Computed values

| formula | symmetry | case | functional | remark | electron affinity (EA) [eV] | expt. |
|---|---|---|---|---|---|---|
| Sr2CuCrO3S | P4/nmm | (100) surface, 5.8 Å film | HSE06 | - | 2.01 | - |
| delafossite ScAgO2 | R-3m | (11-20) surface, 4.8 Å film | r²SCAN+D3(BJ) | - | 2.26 | - |
| rubidium strontium tantalum oxide (RbSr2TaO5) | Immm | (100) surface plane, 8.0 Å film | HSE06 | - | 0.90 | - |
| cesium rubidium palladium selenide (CsRbPdSe2) | Imm2 | (010) surface plane, 11.4 Å film | r2SCAN | - | 3.64 | - |
| Pb2CdSeTe2 | Imm2 | (010) surface plane, 12.4 Å film | r2SCAN | - | 3.98 | - |
| Rb2TeO2F4 | I4/m | (101) surface plane, 15.3 Å film | r²SCAN+D4 | - | 2.50 | - |
| B2NP | Pmn21 | (100) surface, 7.2 Å film | PBEsol | - | 4.12 | - |
| Ba2H3I | P-3m1 | (11-20) surface plane, 4.4 Å film | r2SCAN | - | 1.16 | - |
| BaScAuS3 | Cmcm | (110) surface, 7.6 Å film | HISS | - | 2.84 | - |
| cadmium(II) telluride (CdTe) | Pbca | (010) surface plane, 4.6 Å film | HLE17 | - | 4.17 | CdTe (F-43m): electron affinity 4.2 eV |
| In2B2PAs3 | Cm | (010) surface plane, 7.5 Å film | LDA | - | 4.22 | - |
| titanium niobium vanadium oxide (Ti2NbVO8) | Imm2 | (010) surface plane, 9.8 Å film | HSE06 | doubtful | 5.47 | - |
| lanthanum thallium telluride (LaTl5Te4) | C2/m | (110) surface plane, 8.9 Å film | HSE12 | - | 3.01 | - |
| sodium silver fluoride (NaAgF2) | R-3m | (010) surface plane, 9.8 Å film | HSE06 | - | 2.94 | - |
| lanthanum sulfofluoride (LaSF) | P-6m2 | (11-20) surface plane, 4.1 Å film | HSE06 | - | 4.75 | - |
| AgInSeTe | R3m | (11-20) surface plane, 4.4 Å film | HSE06 | - | 3.67 | - |
| Zn2GaNO2 | Cmc21 | (100) surface, 9.6 Å film | LDA | - | 4.47 | - |
| potassium lithium indium arsenide (K2LiInAs2) | Cmce | (110) surface plane, 9.9 Å film | PBEsol+D3(BJ) | - | 2.48 | - |
| In3GaSe3S | - | neutral Se on the S site (Se_S) in a sheet, 32-atom cell | PBEsol | doubtful | 4.35 | - |
| B4NP2As | Cm | (010) surface plane, 4.6 Å film | r2SCAN | - | 5.63 | - |
| intermetallic Ba2MgBi2 | Cmc21 | (100) surface plane, 9.9 Å film | HSEsol | - | 2.90 | - |
| Te2As2Se | R-3m | freestanding sheet, 3 layers | r²SCAN+D3(BJ) | - | 4.09 | - |
| tungsten(IV) telluride (WTe2) | P-6m2 | freestanding sheet, 1 layer | vdW-DF-cx | - | 3.61 | - |
| Ce2N2Se | P-3m1 | (11-20) surface, 5.8 Å film | PBEsol | - | 3.17 | - |